According to r²SCAN, Pd₄La₂Ge₃P in P4̄m2 has an absorption cross section per unit volume of a small sphere in water from 400 to 700 nm of 22 μm²/μm³ and an absorption cross section per unit volume of a small sphere in water from 700 to 1350 nm of 7.2 μm²/μm³.
According to r²SCAN, Mg₄ScCa₃ in P4/mmm has an absorption cross section per unit volume of a small sphere in water from 400 to 700 nm of 31 μm²/μm³ and an absorption cross section per unit volume of a small sphere in water from 700 to 1350 nm of 7.6 μm²/μm³.